First-principles data

1. orthorhombic CoPtNi (space group Imm2, orthorhombic), (010) facet, film 3.6 angstroms in thickness: PBE spin polarization ratio near the Fermi energy -76.92 %, maximum site-projected spin moment 2.063 μ_B
2. monoclinic VSn2PtS8 (space group P2, monoclinic), nanosheet, 2 ML: PBE+D3(BJ) spin polarization ratio near the Fermi energy 99.16 %, maximum site-projected spin moment 1.002 μ_B
3. L12-ordered Fe3Pt, (111) facet, film 6.4 angstroms in thickness: LDA (VWN) (remark: doubtful) spin polarization ratio near the Fermi energy -52.19 %
4. cubic CoAuCuIn (space group F-43m, cubic), (110) facet, film 4.3 angstroms in thickness: LDA (remark: doubtful) spin polarization ratio near the Fermi energy -67.56 %, maximum site-projected spin moment 1.089 μ_B